Calculated properties

## amorphous 1:3:2 indium-gallium-zinc oxide, O atom (neighbours Ga at 1.83 Å (which has 4 O), Zn at 1.92 Å (4 O), Zn at 1.92 Å (4 O); 3.5 Å from the defect) at an O vacancy (charge 0; the missing O was bonded to 2 In and 1 Ga; nearest metals Ga at 1.6 Å, In at 1.7 Å, In at 2.2 Å, Zn at 2.7 Å and Ga at 2.7 Å), spectrum broadened by 1 eV, photon energies calibrated using the experimental ZnO peak
r²SCAN with a full core hole results
remark: such values missed their lab check; a learned potential made the glass
O K-edge absorption threshold (taken at a cross-section of 0.25 Mb): 532.34 eV
O K-edge XAS centroid (528–548 eV): 538.76 eV
oxygen K-edge absorption peak energy (1st of 4 peaks): 534.9 eV
O K-edge photoabsorption peak location (no. 2 of 4): 536.5 eV
position of the 3rd of 4 oxygen K-edge X-ray absorption peaks: 542.0 eV
X-ray absorption peak energy Ep (O K edge, 4th of 4 peaks): 545.1 eV

## the aqueous cleavage of the Ge-Si bond of GeH2(SiH3)-SiH3 (a cluster model of SiGe) by F⁻, 3 further explicit waters, etchant at 1 mol/L, direct path with no adduct
ωB97M-V/SMD//B3LYP-D4 results
remark: this method missed its lab check
ΔE_elec of the reactant complex vs. separated reactants: -21.7 kJ/mol
electronic energy of the first transition state relative to the separated reactants (Ge-F forms, Ge-O forms and Ge-Si breaks): 112.5 kJ/mol
ΔEel(INT, bond cleaved, new group on the central atom) vs. separated reactants: 102.4 kJ/mol
relative electronic energy of TS2 (H transfer, separated reactants as zero): 118.7 kJ/mol
electronic energy of the product complex relative to the isolated reactants: 2.7 kJ/mol

## wurtzite ZnO, silver replacing zinc, M_tot = 2 μ_B at q = +1, M_tot = 1 μ_B at q = 0
DFT-HSE06 results
remark: such values missed their lab check
spectral width of the emission at T = 0 K (e⁻ capture, initial q = +1): 0.38 eV

## TiN(111), with a full layer of F in the places of the next N, HfCl4 adsorbed, 0.93 nm² cell, gas at 10 Pa
transition-state theory on r²SCAN+rVV10 results
remark: not checked against measurements
log10 of the equilibrium fractional coverage by the intact molecule at 250 °C, ignoring reactions: -8.9

## AlN (wurtzite), In content 16.7% of cation sites, (0001) film, -2% epitaxial strain, one Al40In8N48 SQS supercell
r²SCAN+rVV10 results
remark: not checked against measurements
√(C33^D/ρ): 9.97 km/s

## cerium-doped ZrO2 in the polar Pca2_1 phase, Ce on 6.25% of cation sites, (111) layer under equibiaxial strain of -1%, one Zr30Ce2O64 special quasi-random cell, domain-wall-free switching with interchange of spacer and polar sublayers
r²SCAN+rVV10 results
VTS per cation: 34.20 Å^3
calculated bandgap (at the transition state): 2.61 eV

## Co(0001) with adsorbed HF
r²SCAN+rVV10//rev-vdW-DF2 results
remark: the same calculation in rev-vdW-DF2 missed its lab check
binding energy to the surface (negative if bound): -0.21 eV

## bare Ru(0001) slab, reaction MoO2Cl2 → MoOCl2* + O* at a full inhibitor layer of pyridine (bound by pyridine → pyridine*; 2.5 per nm²), 1.57 nm² supercell, gas pressure 10 Pa
transition-state theory on rev-vdW-DF2//r²SCAN+rVV10 results
remark: not checked against measurements; the product can fall back, so it assumes a further step that takes 1 s; with estimated vibrations
log10 of the net turnover frequency in s⁻¹ at 250 °C, neglecting competing reactions: -8.3
log10 of the net turnover frequency in s⁻¹ at 400 °C, neglecting competing reactions: -6.9
log10 of the net turnover frequency in s⁻¹ at 550 °C, neglecting competing reactions: -7.9